Computed values

With HSE06-D3(BJ)//r2SCAN+rVV10, we obtain for the reaction Mo(CO)5* + H2 → Mo(CO)4(H2)* + CO on amorphous MoO3 with 4.1 OH per nm² (a model of molybdenum's native oxide), carrying the product of Mo(CO)6 → Mo(CO)5* + CO (1.46 nm² cell) (remark: not checked against measurements; from a constrained structure, not a true saddle; one patch of a glass that a learned potential made; the precursor's own reaction is doubtful) a transition-state energy relative to the adsorbed state of 1.35 eV and a transition-state energy relative to the separated reactants of 1.17 eV.
With r2SCAN+rVV10, we obtain for the etch step (*Si)SiH(OH)2 + HCl(g) → *SiH + SiHCl(OH)2(g) (HCl breaking the last Si-Si back bond) on Si(111), with one H on each top Si atom (1.15 nm² cell) (remark: this method missed its lab check on barriers) a ΔE‡ relative to the adsorbed reactants of 1.20 eV, a transition-state energy relative to the separated reactants of 0.90 eV and a reverse barrier height measured from the adsorbed product state of 2.01 eV.
Calculations on the reaction AsH3(g) → AsH2* + H* (dissociative adsorption) at the two atoms of one dimer (bare As and bare As) on clean GaAs(001)-β2(2×4) (at a top dimer, A_cell = 2.55 nm²) with rev-vdW-DF2//r2SCAN+rVV10 (remark: r2SCAN+rVV10 missed its lab check on barriers; a higher saddle may lie on the way; the adsorbed state is at another site) yield a forward reaction barrier from the adsorbed state of 2.00 eV.
Calculations on the etch step (*O)TiF3 + HF(g) → *OH + TiF4(g) (HF breaking the last Ti-O back bond; once the site has reacted with 2 HF; Ti in place of the reacting Si atom; the site also has a dative bond to *OH) on single-silanol-terminated (101) surface of α-cristobalite SiO2 with a hydroxyl density of 4.9 nm⁻² (1.63 nm² surface cell) with rev-vdW-DF2//r2SCAN+rVV10 (remark: r2SCAN+rVV10 missed its lab check on barriers; a higher saddle may lie on the way) yield a ΔE‡ relative to the adsorbed reactants of 0.89 eV, a transition-state energy relative to the separated reactants of 0.38 eV and a reverse barrier height measured from the adsorbed product state of 0.54 eV.
With ωB97M-V//r2SCAN+rVV10, we obtain for the reaction C2H4(g) → C2H4* (addition to dangling bonds; one C atom bonds to each site) at an atom of a step's edge and a top atom bonded to it (bare Si and bare C) on H-covered 4H-SiC(000-1) with bilayer steps, apart from the reacting sites (2.62 nm² surface cell) (remark: r2SCAN+rVV10 missed its lab check on barriers) a forward reaction barrier from the adsorbed state of 0.17 eV, a transition-state energy relative to the separated reactants of -0.25 eV, a reverse activation barrier Ea(rev) of 2.29 eV and an overall reaction barrier, maximum energy rise from any state to a subsequent state of 0.17 eV.
Calculations on the reaction N-H* + MoOF4 → N-MoF4(OH)* on amorphous Si3N4 with 4.3 NH2 and 4.3 NH per nm² (1.16 nm² cell) with HSE06-D3(BJ)//r2SCAN+rVV10 (remark: r2SCAN+rVV10 missed its lab check on barriers; a higher saddle may lie on the way; an electron probably moves on adsorption; its edge-sharing tetrahedra may be unusually reactive; one patch of a glass that a learned potential made; the saddle may be that of another motion; the slab has a lower form) yield a transition-state energy relative to the adsorbed state of 1.43 eV.
With ωB97M-V//r2SCAN+rVV10, we obtain for the reaction O-H* + O-SiH2Cl* → (O)2SiH2* + HCl (later ligand exchange; following O-H* + SiH2Cl2 → O-SiH2Cl* + HCl; the grafted Si is bonded to one O of the surface) on a-InGaZnO4 surface, OH coverage 6.9 nm⁻² (1.16 nm² surface cell) (remark: r2SCAN+rVV10 missed its lab check on barriers; may be largely strain; one patch of a glass that a learned potential made) an activation energy Ea of 0.68 eV, a reverse activation energy from an intermediate of 0.76 eV and an overall reaction barrier, maximum energy rise from any state to a subsequent state, including product desorption of 0.68 eV.
With rev-vdW-DF2//r2SCAN+rVV10, we obtain for the etch step CH3F(g) → CH3 (on 1 O) + F (on 1 Ti) (CH3F breaking its C-F bond) on bare anatase TiO2 (001) slab (1.28 nm² surface cell) (remark: not checked against measurements; a higher saddle may lie on the way; the saddle covers only a later part of the step) an intrinsic barrier from the adsorbed state of 1.15 eV and a transition-state energy relative to the separated reactants of 0.60 eV.
With r2SCAN+rVV10, we obtain for the reaction SiH2Cl2(g) → SiH2Cl* + Cl* (dissociative adsorption; SiH2Cl goes to the Si atom and Cl to the Ge atom) at neighbouring atoms of two dimers in one row (bare Si and bare Ge) on otherwise hydrogen-terminated Si(001) 2x1 surface (2.36 nm² surface cell) (remark: this method missed its lab check on barriers) a forward reaction barrier from the adsorbed state of 0.19 eV, a transition-state energy relative to the separated reactants of -0.18 eV, a reverse activation barrier Ea(rev) of 1.73 eV and an overall reaction barrier, maximum energy rise from any state to a subsequent state of 0.19 eV.
With ωB97M-V//r2SCAN+rVV10, we obtain for the ligand transfer O* + NbCl5 → O-NbCl4* + Cl*, which hands Cl to a top Al atom (originally bonded to 3 O) on clean α-Al2O3(0001) surface (1.37 nm² surface cell) (remark: not checked against measurements; a higher saddle may lie on the way) an intrinsic barrier from the adsorbed state of 0.10 eV, a transition-state energy relative to the separated reactants of -3.03 eV, a barrier height for the reverse reaction of 0.67 eV and an overall activation energy, taken as the largest climb from any state to a later one of 0.10 eV.
Calculations on the ligand transfer F* + AlCl(CH3)2 → Cl* + AlF(CH3)2, which hands Cl to a top Hf atom (originally bonded to 5 F and 3 O; already with 1 Cl in place of as many F) on F-covered monoclinic HfO2(-111), 18.3 F atoms/nm² (1.31 nm² surface cell) with ωB97M-V//r2SCAN+rVV10 (remark: r2SCAN+rVV10 missed its lab check on barriers; a lower path may exist; the starting surface has a lower form; the surface is metastable, as it has a lower form) yield an intrinsic barrier from the adsorbed state of 0.76 eV, a transition-state energy relative to the separated reactants of -0.72 eV and an Ea,rev (from the adsorbed products) of 0.19 eV.
Calculations on the reaction Si-Si + H2O → Si-OH + H-Si of one molecule with one Si-Si bond in hydrogenated amorphous silicon, with 10% H (modelled as H12Si108) (at one 2.37 Å bond picked as typical, with the attacked Si bonded to 4 Si, and the leaving Si to 4 Si at angles of 90°, 96° and 116° to the bond) with r2SCAN on r2SCAN+rVV10 geometries (remark: barely checked against measurements; a learned potential made the glass; probably about 0.2 eV too low, to judge by coupled cluster on molecules; the highest of 2 saddles; a higher saddle may lie on the way) yield an E_act with respect to the molecule's most favorable state next to the bond of 1.26 eV.
With HSE06-D3(BJ)//r2SCAN+rVV10, we obtain for the reaction butanal → C4H7O* + H* (as an enolate) on Cu2O(100) with a bridging OH density of 5.6 nm⁻², as a model of the native oxide on Cu (1.43 nm² supercell) (remark: r2SCAN+rVV10 missed its lab check on barriers; a lower path may exist) a transition-state energy relative to the adsorbed state of 1.70 eV and a transition-state energy relative to the separated reactants of 0.95 eV.
Calculations on the etch step *AlF + *N + HF(g) + H2O(g) → *AlF-F + *N-H + H2O(g) (HF splitting its H-F bond over AlF and N, with H2O as the proton's relay) on (10-10) face of AlN with one F adsorbed on each topmost Al site and one H on each topmost N site (0.93 nm² surface cell) with RPBE//r2SCAN+rVV10 (remark: not checked against measurements) yield a ΔE‡ relative to the adsorbed reactants of 2.99 eV, a transition-state energy relative to the separated reactants of 2.47 eV and a reverse barrier height measured from the adsorbed product state of 0.44 eV.
Calculations on the etch step CH2F2(g) → CH2F (on 1 O) + F (on 1 Zr) (CH2F2 breaking its C-F bond) on clean monoclinic ZrO2(-111) surface (1.33 nm² surface cell) with rev-vdW-DF2//r2SCAN+rVV10 (remark: not checked against measurements) yield a ΔE‡ relative to the adsorbed reactants of 1.29 eV, a transition-state energy relative to the separated reactants of 0.63 eV, a backward barrier of 2.57 eV and an effective barrier (largest energy rise from an earlier to a later state along the pathway) of 1.29 eV.
Calculations on the etch step *RuCl + *Cl → RuCl2(g) (the Ru is an adatom, and takes Cl from the terrace) on Ru(0001) with a terrace Cl coverage of 6.0 nm⁻² (1.01 nm² surface cell) with RPBE//r2SCAN+rVV10 (remark: not checked against measurements; its electronic state is in doubt) yield an energy barrier of 0.15 eV and an Ea,rev (from the adsorbed products) of 0.08 eV.
Calculations on the reaction PH2C(CH3)3(g) → PHC(CH3)3* + H* (dissociative adsorption) at the two atoms of one dimer (bare Ge and bare Ge) on otherwise H-covered Ge(001)-2×1 (2.56 nm² cell) with r2SCAN+rVV10 (remark: this method missed its lab check on barriers) yield a forward reaction barrier from the adsorbed state of 0.81 eV, a transition-state energy relative to the separated reactants of -0.69 eV and a reverse activation barrier Ea(rev) of 1.23 eV.
Calculations on the reaction P-O + NH3 → P-NH2 + H-O of one molecule with one P-O bond in borophosphosilicate glass (BPSG) with 3 B and 2 P atoms per 14 Si atoms (Si28B6P4O75 cell) (at one 1.58 Å bond picked for a low transition state and for a low product, with the attacked P bonded to 4 O, and the leaving O to 1 P and 1 Si at an angle of 122° to the bond) with r2SCAN on r2SCAN+rVV10 geometries (remark: barely checked against measurements; the glass is a bond-switching model; other bonds change too; probably about 0.2 eV too low, to judge by coupled cluster on molecules; includes the molecule's move from another atom, where it may react more easily) yield an E_act with respect to the molecule's most favorable state next to the bond of 1.95 eV.
With RPBE//r2SCAN+rVV10, we obtain for the reaction Pb (adatom) + Ge (top layer) → Pb (top layer) + Ge (adatom) (an adatom's exchange into the top layer) on clean Si(001)-2×1 terminated by a monolayer of Ge (2.36 nm² surface cell) (remark: not checked against measurements; a spin crossing wasn't calculated; a structure isn't fully relaxed; its electronic state is in doubt) an activation energy Ea of 1.28 eV and a reverse activation barrier Ea(rev) of 0.52 eV.
With RPBE//r2SCAN+rVV10, we obtain for the reaction Mg (adatom) + Al (top layer) → Mg (top layer) + Al (adatom) (an adatom's exchange into the top layer) on AlAs(110) clean surface (1.36 nm² surface cell) (remark: not checked against measurements; its electronic state is in doubt) an activation energy Ea of 1.60 eV and a reverse activation barrier Ea(rev) of 1.13 eV.